When Lu (space group P63/mmc) (at 2 GPa) is calculated with GGA-PBEsol, the theoretical bandgap is 0.00 eV. As measured, Lu (P63/mmc) at ambient pressure has a band gap of 0 eV (a metal, no gap).

We ran r2SCAN+D3(BJ) on WSe3 (space group P4/ncc) (-0.5% equibiaxial strain in (001)) and found that its theoretical bandgap is 0.58 eV.

We ran GGA-PBE on CoCu2Al (space group R3m) and found that its theoretical bandgap is 0.00 eV.

We ran GGA-PBE on Ti2TaNbN4 (space group P2/m) (at 12 GPa) and found that its theoretical bandgap is 0.00 eV.

When Cu3CTe (space group Pmmm) is calculated with SCAN, the theoretical bandgap is 0.00 eV.

When TiNb3Li4 (space group Im-3m) ((111) in-plane biaxial strain of -3%, no out-of-plane cell relaxation) is calculated with GGA-PBE, the theoretical bandgap is 0.00 eV.

We ran HSE06 on ordered Sc0.5In0.5N (space group P4/mmm) and found that its theoretical bandgap is 1.71 eV.

We ran GGA-PBE on ordered Zr0.4Ti0.6N (space group I4/mmm) and found that its theoretical bandgap is 0.00 eV.